When solid Ag4(C10H17N2)4 (C10H17N2 has SMILES CC1(C)CC2CC(C)(C)[N-]C2=N1) (molecular crystal, space group Fddd, 2 formula units per primitive cell, an ordered model of a disordered crystal) is calculated with rev-vdW-DF2, the mean Ag-N bond length is 2.074 Å, the mean Ag-Ag bond length is 3.024 Å, the shortest intermolecular C-H contact is 2.66 Å, the shortest intermolecular H-H contact is 2.13 Å, the shortest intermolecular N-H contact is 2.85 Å and the shortest intermolecular Ag-C contact is 4.17 Å.